Calculated properties

Compound  Case  Method  Remark  Atoms-in-molecules (AIM) charge on Ir in the ground state [e]  q_Bader(Ir) with the core hole (hole charge included) [e]
bare Ir(111)  surface Ir atom (bonded to 9 Ir, and to Si of the adsorbate; 0.1 Å above the adsorbate-free surface's top heavy atom) beside reacted SiH3 (split into SiH (on Ir) and 2 × H (on Ir)), coverage 0.98 per nm²  r2SCAN on r2SCAN+rVV10 geometries  other products may be lower  -0.52  -0.62